Computed values

| Compound | Case | Functional | Remark | Result |
|---|---|---|---|---|
| gas-phase elimination of atomic fluorine from SiF₂(NH₂)⁺ yielding SiF(NH₂)⁺ | - | ωB97M-V//ωB97X-D3(BJ) | not checked against measurements | ΔE of dissociation at 0 K 6.28 eV |
| Ge | complex formed by a substitutional N impurity and O in an interstitial position, charge-state-specific ground-state geometry | HSE06 | - | charge-state transition level (-/0) referenced to the VBM 0.34 eV; pressure coefficient of the (0/-1) charge transition level with respect to the valence band edge -7 meV/GPa; rate of change with pressure of EC − ET for the (0/-1) level 58 meV/GPa |